Task: estimate the r2SCAN+rVV10, averaged at 300 K result for PtPI [F-43m].
Answer: average hole effective mass 0.942 m_0

Q: What does r2SCAN+rVV10, averaged at 300 K give for Ba2MgTeO6 [Fm-3m, No. 225]?
A: The average hole effective mass is 2.08 m_0.

Task: estimate the r2SCAN+rVV10, averaged at 300 K result for Ba3BiBr3 [Pm-3m, No. 221].
Answer: average hole effective mass 0.37 m_0

Q: What does r2SCAN, averaged at 300 K give for delafossite AgFeO2 [R-3m, No. 166]?
A: The average hole effective mass is 1.76 m_0.